At the r2SCAN meta-GGA level, PbTa2O6 [P-31m] shows a modulus of rigidity (G) of 46 GPa and a Young's modulus (Y) of 120 GPa. According to r2SCAN meta-GGA, Ta2VC3 [C2/m] has a modulus of rigidity (G) of 220 GPa and a Young's modulus (Y) of 528 GPa. According to r2SCAN meta-GGA, PtNi [R3̄m, no. 166] has a modulus of rigidity (G) of 86 GPa and a Young's modulus (Y) of 229 GPa. According to r2SCAN meta-GGA, LuScZrWRu4 [R3m] has a modulus of rigidity (G) of 91 GPa and a Young's modulus (Y) of 237 GPa. At the r2SCAN meta-GGA level, CuErOS [R3̄m, no. 166] shows a modulus of rigidity (G) of 59 GPa and a Young's modulus (Y) of 153 GPa. At the r²SCAN+rVV10 level, Zr₃Sc₂Y₃CsN₉ [P3m1, no. 156] shows a modulus of rigidity (G) of 105 GPa and a Young's modulus (Y) of 261 GPa. At the r2SCAN meta-GGA level, Pd₂Cs₃ [R3̄, no. 148] shows a modulus of rigidity (G) of 3 GPa and a Young's modulus (Y) of 8 GPa. At the r2SCAN meta-GGA level, Zr₁₈Na₈N₂₇ [P3̄m1, no. 164] shows a modulus of rigidity (G) of 79 GPa and a Young's modulus (Y) of 196 GPa.